Computed values

- ordered In₀.₅Ga₀.₅As, Ga primary knock-on atom (PKA), CuAu-ordered zinc blende structure, bonded to 4 As, 144-atom cell at 0 K, kicked along [-0.75 1 0.93], 65° from pointing at a bonded neighbour, on a line that passes 2.0 Å from the In atom 3.6 Å ahead, one trajectory after a recoil of 8.29 eV: r2SCAN molecular dynamics number of vacant As sites left 0.00, number of vacant Ga sites left 1, number of vacant In sites left 0.00, number of atoms left out of place (interstitial, shifted or on another element's site) 1, number of atoms that took a like atom's site 0.00, final distance of the struck atom from its site 5.0 Å